First-principles data

Compound & Space group & Functional & Result \\
\hline
Fr$_2$Li$_2$SiO$_4$ & P$\bar{1}$, triclinic & r²SCAN & field gradient Vzz (Si) -1.77 ×10²¹ V/m²; field gradient's asymmetry (Si) 0.99 \\
BaCu$_4$Ga$_2$ & I4/mcm, tetragonal & r²SCAN & electrons per atom (filled shells, Ba 5p) 5.9; band centre from the Fermi level (filled shells, Ba 5p) -13.59 eV; electrons per atom (filled shells, Cu 3d) 9.7; band centre from the Fermi level (filled shells, Cu 3d) -3.13 eV; electrons per atom (filled shells, Ga 4s) 1.5; band centre from the Fermi level (filled shells, Ga 4s) -6.43 eV \\
Sc$_2$Pd$_4$Zn$_3$ & C2/m, monoclinic & r²SCAN & electrons per atom (filled shells, Sc 3d) 1.9; band centre from the Fermi level (filled shells, Sc 3d) -2.55 eV; electrons per atom (filled shells, Pd 4d) 9.4; band centre from the Fermi level (filled shells, Pd 4d) -3.45 eV; electrons per atom (filled shells, Zn 3d) 10; band centre from the Fermi level (filled shells, Zn 3d) -7.45 eV \\
L10 manganese aluminum & - & r²SCAN & plasma frequency 4.14 eV; rms Fermi velocity 5.04 ×10⁵ m/s; resistivity times mean free path 15.3 ×10⁻¹⁶ Ω m²; lowest plasma frequency 3.30 eV; highest plasma frequency 5.44 eV; resistivity times mean free path along best axis 9.35 ×10⁻¹⁶ Ω m² \\
BaRu2Ge2B & P4/mmm & r²SCAN & electrons per atom (filled shells, Ba 5p) 5.9; band centre from the Fermi level (filled shells, Ba 5p) -13.80 eV; electrons per atom (filled shells, Ru 4d) 7.4; band centre from the Fermi level (filled shells, Ru 4d) -3.12 eV; electrons per atom (filled shells, Ge 4s) 1.5; band centre from the Fermi level (filled shells, Ge 4s) -8.83 eV \\
Sr$_2$Ir$_4$GaGe$_3$ & P$\bar{4}$m2, tetragonal & r²SCAN & interband ε2 (0.5 eV) 55; interband ε2 (0.75 eV) 49; interband ε2 (1 eV) 34; interband ε2 (1.25 eV) 27; interband ε2 (1.5 eV) 22; interband ε2 (2 eV) 16 \\
Y$_2$Pd$_3$AgAl$_4$ & P$\bar{4}$m2, tetragonal & r²SCAN & electrons per atom (filled shells, Al 3p) 2.3; band centre from the Fermi level (filled shells, Al 3p) -2.80 eV \\
Pd$_8$AuP$_2$ & C2/m, monoclinic & r²SCAN & mean Bader basin volume (Pd) 15.6 Å³; mean Bader basin volume (Au) 18.6 Å³; mean Bader basin volume (P) 11.7 Å³ \\